Computed values

Within DFT (r2SCAN), the (100) surface of TiTaO4 (space group I41md) is found to have a surface energy per unit area of 0.86 J m⁻².
Within RPBE, the (001) surface plane of Cu$_{15}$Zn$_{4}$In (space group P4/mmm) (remark: relaxed again to a volume 8% larger than its try's) is found to have a H adsorption energy (RPBE) of 0.014 eV, a CO adsorption energy (RPBE) of -0.64 eV and a RPBE-calculated ΔE$_{ads}$(H) − ΔE$_{ads}$(CO) of 0.66 eV.
Within HSE06, of the electrons alone, at long wavelengths, InAlO3 (space group C2/m) is found to have a birefringence δ of 0.067 and a refractive index of 1.813.
The (100) surface plane of CaZrV$_{2}$O$_{8}$ (space group I-4m2) was studied in DFT (r2SCAN), where its ΔE_H* (anion site) equals -0.11 eV.
Ca$_{2}$GdRuO$_{6}$ (space group C2/m) was studied in r²SCAN+rVV10, where its cell volume per atom equals 13.0 A^3/atom.
TaNiSi (space group Pnma) was studied in r²SCAN+rVV10, where its mass per unit volume equals 11.26 g/cc, its formation energy ΔE$_{cp}$ relative to the most competing phases equals -47 meV/atom, its atomization energy per atom equals 6.75 eV per atom and its total DOS at the Fermi energy equals 0.52 per eV per atom.
Bi3GeS6 (space group Cmc21) was studied in r²SCAN+rVV10, where its cell volume per atom equals 25.0 A^3/atom.
BiAsTeSe$_{2}$ (space group R3m) was studied in optB86b-vdW, where its mass per unit volume equals 6.85 g/cc and its formation energy ΔE$_{cp}$ relative to the most competing phases equals 5 meV/atom.
The (20-21) surface plane of Y$_{3}$Tl (space group P6$_{3}$/mmc) was studied in DFT (r2SCAN), where its electron work function equals 3.28 eV.
The (10-13) surface of SrLaGa4 (space group P6/mmm) was studied in DFT (r2SCAN), where its electron work function equals 3.35 eV.
Within DFT (r2SCAN), LiHf$_{2}$Al$_{3}$ (space group R-3m) is found to have a shear elastic modulus of 86 GPa and an elastic modulus of 204 GPa.
NiPt3Si4 (space group P21/m) was studied in DFT (LDA), where its net magnetization equals 0.00 μ_B/atom.
Within DFT (r2SCAN), the (10-11) surface plane of Mn$_{2}$Co$_{3}$Al (space group P-3m1) is found to have a surface energy per unit area of 2.19 J m⁻².
Within HSE06 with spin-orbit coupling, PtSi$_{64}$ (space group R-3m) is found to have a HSE06 band gap reduction due to spin-orbit coupling of 0.03 eV.
Within DFT (r2SCAN), the (001) surface of PdSi15B8P8 (space group C2) is found to have a surface energy per unit area of 1.37 J m⁻².
Within r²SCAN+rVV10, CuIn$_{3}$Sb$_{2}$Te$_{2}$ (space group Cmm2) is found to have a cell volume per atom of 32.4 A^3/atom.